First-principles data

PBEsol run on K2SrMgP2 (P-4m2, #115) finished: ε(0) = 17.6